{"compound": "ZnInGaO4", "space_group": "R3m", "system": "Fe on Ga's site", "method": "r2SCAN with HSE06 band edges", "emission bandwidth at 300 K for electron capture by a center of charge +1 [eV]": 0.65}
{"compound": "skutterudite iridium triarsenide", "system": "silicon atom occupying an arsenic lattice site (SiAs), in the growth that favours it most", "method": "r2SCAN with HSE06 band edges", "energy of formation for net charge 0 with the electron chemical potential at the VBM [eV]": -0.07, "energy of formation for net charge -1 with the electron chemical potential at the VBM [eV]": -0.07}
{"compound": "In2GaF5", "space_group": "C2/c", "system": "interstitial H", "method": "DFT-HSE06", "transition level ε(+1/−1) measured from the VBM [eV]": 1.58, "transition level ε(+1/−1) measured down from the CBM [eV]": 1.33}
{"compound": "brookite titanium dioxide", "system": "(010) surface, top layer O, then Ti", "method": "DFT-r2SCAN", "isotropic surface stress f (tensile positive) [N/m]": -2.0}
{"compound": "YInTeSe", "space_group": "R3m", "method": "r2SCAN+rVV10", "V/N [Å³ per atom]": 31.1}
{"compound": "Zn2SiO4", "space_group": "I-42d", "system": "(110) surface, ending in O over O and Zn, from the bulk band edges", "method": "DFT-r2SCAN", "ionization potential [eV]": 8.70}
{"compound": "Ba4SrCa4", "space_group": "I4/mmm", "system": "(101) surface, top layer 2 Ca, then Ba", "method": "DFT-r2SCAN", "surface formation energy [J/m2]": 0.40}
{"compound": "rock-salt yttrium nitride", "system": "(110) surface, top layer half a layer of YN, then YN, from the bulk band edges", "method": "DFT-r2SCAN", "ionization potential [eV]": 3.40}